Relaxed structures from a DFT study of Zr(NEtMe)4 adsorbed on hydroxylated rutile SnO2(110), with 4.7 terminal OH and 4.7 bridging OH per nm²

They can include metastable forms and reference structures, such as a clean host or a free molecule. Learned potentials proposed many of the starting structures, and made any amorphous part.

A slab (C12H64N4O144Sn64Zr, net moment 0.1 μB), relaxed in r2SCAN+rVV10 with the first 120 atoms held:
289
Lattice="14.4465 0 0 -6.2327 11.8843 0 0 0 39" pbc="T T F"
H 0.838 0.036 5
H 3.671 1.522 5
H 6.503 3.007 5
H 9.336 4.493 5
H -2.278 5.978 5
H 0.554 7.464 5
H 3.387 8.949 5
H 6.22 10.435 5
O 3.061 0.913 5.441
O 5.893 2.398 5.441
O 8.726 3.884 5.441
O 11.559 5.369 5.441
O -0.056 6.855 5.441
O 2.777 8.341 5.441
O 5.61 9.826 5.441
O 8.442 11.312 5.441
H 6.735 0.909 5.69
H 9.567 2.395 5.69
H 12.4 3.88 5.69
H 0.786 5.366 5.69
H 3.618 6.851 5.69
H 6.451 8.337 5.69
H 9.283 9.822 5.69
H -2.331 11.308 5.69
O 7.166 0.102 6.104
O 9.998 1.588 6.104
O 12.831 3.073 6.104
O 1.217 4.559 6.104
O 4.049 6.045 6.104
O 6.882 7.53 6.104
O 9.714 9.016 6.104
O -1.9 10.501 6.104
O 12.438 0.378 7.237
O 0.824 1.863 7.237
O 3.657 3.349 7.237
O 6.489 4.834 7.237
O 9.322 6.32 7.237
O -2.292 7.805 7.237
O 0.54 9.291 7.237
O 3.373 10.776 7.237
Sn 2.862 1.425 7.388
Sn 5.695 2.911 7.388
Sn 8.527 4.396 7.388
Sn 11.36 5.882 7.388
Sn -0.254 7.367 7.388
Sn 2.579 8.853 7.388
Sn 5.411 10.338 7.388
Sn -6.203 11.824 7.388
Sn 8.659 0.7 7.462
Sn 11.492 2.186 7.462
Sn -0.122 3.671 7.462
Sn 2.71 5.157 7.462
Sn 5.543 6.643 7.462
Sn 8.376 8.128 7.462
Sn -3.239 9.614 7.462
Sn -0.406 11.099 7.462
O 4.888 1.021 7.633
O 7.72 2.507 7.633
O 10.553 3.992 7.633
O -1.061 5.478 7.633
O 1.771 6.963 7.633
O 4.604 8.449 7.633
O 7.436 9.934 7.633
O -4.178 11.42 7.633
O 10.134 1.334 8.742
O 12.967 2.819 8.742
O 1.353 4.305 8.742
O 4.185 5.79 8.742
O 7.018 7.276 8.742
O -4.596 8.761 8.742
O -1.764 10.247 8.742
O 1.069 11.732 8.742
O -0.041 0.077 9.446
O 2.792 1.563 9.446
O 5.624 3.049 9.446
O 8.457 4.534 9.446
O -3.157 6.02 9.446
O -0.325 7.505 9.446
O 2.508 8.991 9.446
O 5.34 10.476 9.446
O 5.207 0.401 10.71
Sn 1.419 0.737 10.744
O 8.039 1.887 10.71
Sn 4.252 2.223 10.744
O 10.872 3.372 10.71
Sn 7.084 3.708 10.744
O -0.742 4.858 10.71
Sn 9.917 5.194 10.744
O 2.09 6.343 10.71
Sn -1.697 6.679 10.744
O 4.923 7.829 10.71
Sn 1.135 8.165 10.744
O 7.755 9.314 10.71
Sn 3.968 9.65 10.744
O -3.859 10.8 10.71
Sn 6.8 11.136 10.744
Sn 10.062 1.473 10.799
Sn -1.552 2.958 10.799
Sn 1.28 4.444 10.799
Sn 4.113 5.929 10.799
Sn 6.946 7.415 10.799
Sn -4.668 8.9 10.799
Sn -1.836 10.386 10.799
Sn 0.997 11.871 10.799
O 12.08 1.068 10.854
O 0.466 2.554 10.854
O 3.299 4.039 10.854
O 6.131 5.525 10.854
O 8.964 7.01 10.854
O -2.65 8.496 10.854
O 0.182 9.981 10.854
O 3.015 11.467 10.854
O 2.861 1.431 12.051
O 5.694 2.916 12.051
O 8.526 4.402 12.051
O -3.088 5.887 12.051
O -0.255 7.373 12.051
O 2.577 8.858 12.051
O 5.41 10.344 12.051
O -6.204 11.829 12.051
O 1.242 4.52 12.85
O 7.19 0.065 12.856
O 10.02 1.549 12.858
O 12.851 3.031 12.852
O 4.073 6.006 12.851
O 6.908 7.491 12.852
O 9.736 8.976 12.851
O -1.872 10.467 12.853
Sn 14.433 0.021 14.095
O 12.412 0.426 14.064
Sn 2.822 1.503 14.091
O 0.805 1.909 14.057
Sn 5.656 2.991 14.095
O 3.639 3.394 14.065
Sn -0.151 3.726 14.148
Sn 8.487 4.475 14.091
O 6.468 4.88 14.057
Sn -3.126 5.963 14.091
O 9.3 6.367 14.061
Sn -0.295 7.448 14.089
O -2.313 7.857 14.051
Sn 2.54 8.934 14.091
O 0.521 9.341 14.06
Sn -3.267 9.671 14.147
Sn 5.37 10.419 14.096
O 3.352 10.825 14.056
Sn 8.63 0.754 14.159
O 4.847 1.093 14.212
Sn 11.459 2.242 14.163
O 7.676 2.576 14.211
O 10.509 4.064 14.198
Sn 2.683 5.213 14.152
O -1.104 5.549 14.197
Sn 5.518 6.699 14.15
O 1.729 7.036 14.206
Sn 8.349 8.185 14.157
O 4.562 8.52 14.203
O 7.391 10.006 14.205
Sn -0.427 11.158 14.157
O -4.222 11.49 14.2
O 10.072 1.416 15.48
O -1.517 2.896 15.458
O 1.312 4.38 15.455
O 4.149 5.867 15.457
O 6.976 7.356 15.463
O -4.637 8.851 15.462
O -1.807 10.341 15.459
O 1.026 11.825 15.487
O 14.364 0.152 16.164
O 2.757 1.625 16.162
O 5.599 3.114 16.173
O 8.416 4.593 16.158
O -3.195 6.109 16.153
O -0.374 7.589 16.153
O 2.469 9.089 16.157
O 5.29 10.564 16.169
O 10.83 3.444 17.239
O -0.78 4.926 17.278
O 2.051 6.404 17.264
O 4.884 7.893 17.285
O 7.712 9.384 17.292
O -3.895 10.872 17.3
O 5.186 0.473 17.353
Sn 1.385 0.791 17.437
O 7.974 1.93 17.423
Sn 4.218 2.28 17.424
Sn 7.063 3.771 17.442
Sn 9.896 5.252 17.42
Sn -1.725 6.73 17.433
Sn 1.113 8.206 17.406
Sn 3.946 9.701 17.441
Sn 6.772 11.19 17.443
Sn 10.029 1.553 17.53
Sn -1.594 3.038 17.507
Sn 1.241 4.517 17.503
Sn 4.077 6.003 17.503
Sn 6.909 7.492 17.513
Sn -4.708 8.977 17.514
Sn -1.877 10.452 17.495
Sn 7.198 0.035 17.551
O 12.061 1.11 17.676
O 0.446 2.599 17.681
O 3.28 4.081 17.671
O 6.111 5.567 17.688
O 8.945 7.056 17.668
O -2.667 8.54 17.681
O 0.162 10.012 17.68
O 2.988 11.512 17.758
O 2.882 1.399 18.804
O 5.698 2.901 18.825
O 8.567 4.37 18.791
O -3.06 5.841 18.797
O -0.223 7.319 18.788
O 2.613 8.784 18.778
O 5.433 10.3 18.817
O -6.178 11.786 18.81
H 3.309 0.59 19.202
H 6.108 2.106 19.232
H 9.043 3.561 19.165
H -2.626 5.026 19.194
H 0.21 6.507 19.192
H 3.045 7.958 19.162
H 5.867 9.489 19.217
H -5.745 10.978 19.214
O 9.945 2.185 19.451
O -1.824 3.535 19.462
O 1.057 5.031 19.465
O 3.843 6.499 19.464
O 6.706 7.989 19.474
O -4.895 9.475 19.476
O -2.047 10.956 19.466
O 6.799 0.321 19.64
H -0.324 11.792 19.71
H 11.922 2.965 19.819
H 0.442 4.423 19.898
H 3.187 5.903 19.856
H 6.083 7.378 19.893
H 8.925 8.87 19.897
H -2.657 10.346 19.906
H 9.389 1.697 20.095
H 0.895 8.832 20.319
H 4.98 2.143 21.14
H -0.246 9.877 21.107
H 8.457 3.771 21.209
H 3.185 8.642 21.19
H 6.913 2.93 21.271
C 0.613 9.213 21.303
H 3.531 1.184 21.429
H 10.797 0.248 21.482
H -0.74 7.594 21.733
C 7.879 3.032 21.775
N 1.715 10.003 21.842
Zr 7.329 0.06 21.925
C 4.479 1.514 21.877
N 8.574 1.757 21.863
H 10.427 2.719 21.93
C 2.912 9.228 22.076
H 0.919 7.274 22.23
C 0.151 8.047 22.171
H -2.486 10.852 22.224
N 5.296 0.384 22.253
H 3.756 9.877 22.308
C 10.697 0.661 22.491
C 9.88 1.937 22.477
H 4.224 2.159 22.73
H 7.692 3.467 22.768
H 11.701 0.849 22.874
H 2.793 8.52 22.907
C -1.702 11.222 22.908
H -1.038 10.377 23.113
H 4.001 11.795 23.136
H -0.086 8.367 23.189
H 9.761 2.315 23.506
N 7.628 0.104 24.104
H 3.134 0.543 24.067
H 6.695 1.978 24.182
C -2.352 11.648 24.223
H 2.545 10.284 24.369
H -2.852 10.795 24.687
C 7.271 1.304 24.817
H 4.635 0.141 24.916
C 1.973 10.989 24.973
H 0.245 9.689 25.085
H 8.169 1.836 25.167
H 6.667 1.093 25.71
H 2.671 11.466 25.679
C 0.923 10.206 25.767
H 1.409 9.461 26.4
H 0.33 10.859 26.408

A slab (C12H64N4O144Sn64Zr), relaxed in r2SCAN+rVV10 with the first 120 atoms held:
289
Lattice="14.4465 0 0 -6.2327 11.8843 0 0 0 39" pbc="T T F"
H 0.838 0.036 5
H 3.671 1.522 5
H 6.503 3.007 5
H 9.336 4.493 5
H -2.278 5.978 5
H 0.554 7.464 5
H 3.387 8.949 5
H 6.22 10.435 5
O 3.061 0.913 5.441
O 5.893 2.398 5.441
O 8.726 3.884 5.441
O 11.559 5.369 5.441
O -0.056 6.855 5.441
O 2.777 8.341 5.441
O 5.61 9.826 5.441
O 8.442 11.312 5.441
H 6.735 0.909 5.69
H 9.567 2.395 5.69
H 12.4 3.88 5.69
H 0.786 5.366 5.69
H 3.618 6.851 5.69
H 6.451 8.337 5.69
H 9.283 9.822 5.69
H -2.331 11.308 5.69
O 7.166 0.102 6.104
O 9.998 1.588 6.104
O 12.831 3.073 6.104
O 1.217 4.559 6.104
O 4.049 6.045 6.104
O 6.882 7.53 6.104
O 9.714 9.016 6.104
O -1.9 10.501 6.104
O 12.438 0.378 7.237
O 0.824 1.863 7.237
O 3.657 3.349 7.237
O 6.489 4.834 7.237
O 9.322 6.32 7.237
O -2.292 7.805 7.237
O 0.54 9.291 7.237
O 3.373 10.776 7.237
Sn 2.862 1.425 7.388
Sn 5.695 2.911 7.388
Sn 8.527 4.396 7.388
Sn 11.36 5.882 7.388
Sn -0.254 7.367 7.388
Sn 2.579 8.853 7.388
Sn 5.411 10.338 7.388
Sn -6.203 11.824 7.388
Sn 8.659 0.7 7.462
Sn 11.492 2.186 7.462
Sn -0.122 3.671 7.462
Sn 2.71 5.157 7.462
Sn 5.543 6.643 7.462
Sn 8.376 8.128 7.462
Sn -3.239 9.614 7.462
Sn -0.406 11.099 7.462
O 4.888 1.021 7.633
O 7.72 2.507 7.633
O 10.553 3.992 7.633
O -1.061 5.478 7.633
O 1.771 6.963 7.633
O 4.604 8.449 7.633
O 7.436 9.934 7.633
O -4.178 11.42 7.633
O 10.134 1.334 8.742
O 12.967 2.819 8.742
O 1.353 4.305 8.742
O 4.185 5.79 8.742
O 7.018 7.276 8.742
O -4.596 8.761 8.742
O -1.764 10.247 8.742
O 1.069 11.732 8.742
O -0.041 0.077 9.446
O 2.792 1.563 9.446
O 5.624 3.049 9.446
O 8.457 4.534 9.446
O -3.157 6.02 9.446
O -0.325 7.505 9.446
O 2.508 8.991 9.446
O 5.34 10.476 9.446
O 5.207 0.401 10.71
Sn 1.419 0.737 10.744
O 8.039 1.887 10.71
Sn 4.252 2.223 10.744
O 10.872 3.372 10.71
Sn 7.084 3.708 10.744
O -0.742 4.858 10.71
Sn 9.917 5.194 10.744
O 2.09 6.343 10.71
Sn -1.697 6.679 10.744
O 4.923 7.829 10.71
Sn 1.135 8.165 10.744
O 7.755 9.314 10.71
Sn 3.968 9.65 10.744
O -3.859 10.8 10.71
Sn 6.8 11.136 10.744
Sn 10.062 1.473 10.799
Sn -1.552 2.958 10.799
Sn 1.28 4.444 10.799
Sn 4.113 5.929 10.799
Sn 6.946 7.415 10.799
Sn -4.668 8.9 10.799
Sn -1.836 10.386 10.799
Sn 0.997 11.871 10.799
O 12.08 1.068 10.854
O 0.466 2.554 10.854
O 3.299 4.039 10.854
O 6.131 5.525 10.854
O 8.964 7.01 10.854
O -2.65 8.496 10.854
O 0.182 9.981 10.854
O 3.015 11.467 10.854
O 2.861 1.431 12.051
O 5.694 2.916 12.051
O 8.526 4.402 12.051
O -3.088 5.887 12.051
O -0.255 7.373 12.051
O 2.577 8.858 12.051
O 5.41 10.344 12.051
O -6.204 11.829 12.051
O 7.193 0.056 12.85
O 10.024 1.541 12.85
O 12.85 3.032 12.845
O 1.236 4.526 12.841
O 4.069 6.013 12.843
O 6.906 7.5 12.843
O 9.737 8.977 12.845
O -1.868 10.459 12.847
O 3.631 3.399 14.028
O 6.469 4.889 14.024
O -2.317 7.854 14.043
O 3.351 10.824 14.046
Sn -0.009 0.025 14.095
O 12.418 0.428 14.05
Sn 2.828 1.509 14.104
O 0.808 1.914 14.05
Sn 5.655 2.992 14.09
Sn -0.153 3.729 14.144
Sn 8.479 4.474 14.107
Sn 2.683 5.213 14.149
Sn 11.314 5.963 14.096
O 9.295 6.366 14.056
Sn 5.517 6.7 14.147
Sn -0.298 7.449 14.094
Sn 2.538 8.934 14.095
O 0.519 9.339 14.052
Sn -3.265 9.673 14.144
Sn 5.37 10.421 14.095
Sn 8.626 0.754 14.161
O 4.845 1.087 14.173
Sn 11.458 2.242 14.156
O 7.682 2.575 14.173
O 10.504 4.063 14.191
O -1.111 5.55 14.186
O 1.725 7.036 14.19
Sn 8.348 8.188 14.153
O 4.561 8.522 14.188
O 7.394 10.011 14.19
Sn -0.426 11.16 14.163
O -4.218 11.494 14.189
O -1.521 2.901 15.445
O 1.3 4.394 15.441
O 4.142 5.879 15.446
O 6.972 7.37 15.446
O -1.809 10.333 15.449
O 10.083 1.409 15.461
O -4.636 8.851 15.452
O 1.026 11.826 15.48
O 5.597 3.115 16.109
O -0.066 0.157 16.152
O 2.788 1.638 16.168
O 8.389 4.579 16.173
O 11.237 6.102 16.152
O -0.377 7.582 16.15
O 2.467 9.08 16.151
O 5.296 10.563 16.154
O 10.826 3.44 17.235
O 5.182 0.457 17.323
O -0.789 4.927 17.266
O 2.046 6.42 17.265
O 4.873 7.904 17.277
O 7.717 9.387 17.266
O -3.893 10.869 17.29
Sn 1.406 0.804 17.426
O 7.999 1.928 17.372
Sn 9.872 5.237 17.424
Sn -1.735 6.728 17.429
Sn 1.106 8.214 17.416
Sn 3.942 9.705 17.427
Sn 6.783 11.195 17.424
Sn 10.029 1.545 17.516
Sn 4.265 2.305 17.464
Sn 12.85 3.037 17.499
Sn 7.013 3.746 17.48
Sn 1.234 4.528 17.495
Sn 4.078 5.997 17.505
Sn 6.903 7.503 17.501
Sn -4.706 8.977 17.509
Sn -1.873 10.458 17.494
Sn 7.185 0.07 17.568
O 12.069 1.109 17.642
O 3.246 4.099 17.631
O 6.116 5.606 17.649
O 0.442 2.604 17.657
O 8.94 7.056 17.657
O -2.668 8.541 17.672
O 0.164 10.015 17.652
O 2.989 11.504 17.727
O 5.667 2.962 18.727
O 2.874 1.397 18.803
O 8.563 4.359 18.812
O 11.374 5.838 18.787
O -0.235 7.322 18.784
O 2.606 8.797 18.784
O 5.445 10.31 18.786
O -6.172 11.793 18.788
H 3.3 0.591 19.203
H 9.012 3.553 19.201
H 11.808 5.026 19.188
H 0.198 6.513 19.194
H 3.039 7.983 19.184
H 5.876 9.5 19.195
H -5.742 10.986 19.198
O 9.947 2.108 19.449
O -1.832 3.524 19.451
O 1.04 5.03 19.458
O 3.857 6.49 19.467
O 6.702 8.013 19.463
O -4.913 9.47 19.465
O -2.025 10.957 19.467
O 6.889 0.182 19.645
H -0.2 11.591 19.731
H 11.907 2.953 19.797
H 0.42 4.424 19.888
H 3.186 5.908 19.855
H 6.067 7.412 19.878
H 8.895 8.87 19.877
H -2.581 10.322 19.939
H 9.605 1.436 20.083
H 6.065 2.307 20.293
H -0.149 9.097 20.555
H 1.419 9.888 20.625
H 3.508 10.113 20.626
H 4.043 2.921 20.745
H 5.781 4.479 21.024
H 7.445 3.904 21.111
H 11.261 0.153 21.201
C 0.6 9.514 21.241
H 4.241 1.252 21.261
N 5.988 2.396 21.327
C 4.51 2.284 21.505
C 6.451 3.784 21.542
C 3.939 10.235 21.618
H 4.853 9.638 21.658
N 9.317 0.677 21.808
H 1 8.686 21.847
Zr 7.229 0.477 21.907
H 10.486 2.449 21.865
C 4.251 11.688 21.898
N 0.024 10.561 22.07
H 8.807 2.677 22.325
H -1.619 9.301 22.252
C 9.647 1.978 22.394
H 3.238 9.828 22.352
H 6.491 4.038 22.597
H -2.551 11.539 22.657
H 2.903 2.531 22.88
C 3.987 2.655 22.875
C -1.049 10.005 22.88
H 4.685 11.779 22.907
H 4.196 3.699 23.118
H 9.916 1.891 23.455
C -2.009 11.027 23.454
H 4.403 2.023 23.657
H -0.625 9.39 23.692
N 7.09 1.066 23.896
H 1.92 11.136 23.909
H -1.48 11.775 24.045
H -2.743 10.534 24.095
H 6.379 3.013 24.187
C 7.866 0.051 24.61
C 6.803 2.188 24.753
H 8.814 0.489 24.967
H 7.715 2.556 25.25
H 6.082 1.947 25.548
H -0.019 10.82 25.473
C 0.919 11.276 25.789
H 1.551 10.498 26.221
H 6.934 0.115 26.576

The free adsorbate (C12H32N4Zr), relaxed in r2SCAN+rVV10:
49
C12H32N4Zr
Zr 0.276 0.281 -0.067
C -3.678 0.511 0.983
C -2.75 -0.388 0.169
N -1.729 0.32 -0.579
C -2.252 1.065 -1.705
H -3.096 1.124 1.674
H -4.254 1.178 0.34
H -4.387 -0.085 1.562
H -3.355 -1.007 -0.516
H -2.257 -1.092 0.852
H -1.433 1.529 -2.263
H -2.798 0.411 -2.402
H -2.938 1.872 -1.411
C -0.958 -0.949 3.621
C 0.161 -1.089 2.591
N 0.577 0.158 1.97
C 1.226 1.075 2.878
H -1.833 -0.472 3.176
H -0.639 -0.346 4.472
H -1.254 -1.928 4.003
H 1.028 -1.578 3.065
H -0.169 -1.778 1.799
H 0.549 1.467 3.649
H 1.624 1.93 2.327
H 2.069 0.595 3.4
C -0.359 -3.231 -1.905
C 0.503 -1.994 -2.145
N 1.057 -1.413 -0.934
C 2.161 -2.17 -0.381
H -1.203 -2.975 -1.26
H 0.209 -4.029 -1.424
H -0.752 -3.622 -2.846
H 1.32 -2.243 -2.843
H -0.11 -1.237 -2.649
H 2.544 -1.678 0.518
H 2.993 -2.246 -1.097
H 1.881 -3.193 -0.094
C 2.968 1.133 -2.301
C 2.235 2.335 -1.737
N 1.189 1.96 -0.815
C 0.503 3.111 -0.259
H 3.751 1.452 -2.991
H 2.283 0.474 -2.837
H 3.429 0.548 -1.502
H 1.812 2.931 -2.563
H 2.956 3 -1.232
H 0.027 3.728 -1.035
H 1.177 3.761 0.319
H -0.3 2.796 0.427
